Simulation summary

CuAu-type NiPt(110) slab, film 11.5 angstroms in thickness / PBE / E_vac − EF: 5.27 eV
IrNiSi₂(010) slab in No. 31, film 10.5 angstroms in thickness / PBE / E_vac − EF: 4.91 eV
hcp Cu(0001) slab, film 6.2 angstroms in thickness / r2SCAN / E_vac − EF: 4.79 eV; vs experimental value: Cu (fcc, Fm-3m): work function = 4.65 eV (polycrystal, photoelectric)
TiNbRuAl2 in I4mm, (110) surface, 6.5 Å film / r2SCAN / E_vac − EF: 4.24 eV
Ti₂Pd₃(001) slab in No. 63, film 9.3 angstroms in thickness / r2SCAN / E_vac − EF: 4.37 eV
Nb2AsP in Pmm2, (100) surface, 5.1 Å film / optB88-vdW / E_vac − EF: 4.73 eV
NiGe, slab model of the (001) surface, approximately 12 Å thick, with Si on the outermost Ge sites / r2SCAN / E_vac − EF: 4.34 eV
NbCoSn half-Heusler(110) slab, film 4.2 angstroms in thickness / PBEsol / E_vac − EF: 4.42 eV
MnP-type PdSi(100) slab, film 5.6 angstroms in thickness / PBEsol / E_vac − EF: 5.03 eV
Hf2SSe2Te, sheet / PBEsol / E_vac − EF: 4.90 eV
LaNiC₂(010) slab in No. 38, film 9.1 angstroms in thickness / r2SCAN / E_vac − EF: 3.31 eV
Y₂Sc₂Si₃(112̄0) slab in No. 187, film 11.8 angstroms in thickness / r2SCAN / E_vac − EF: 3.78 eV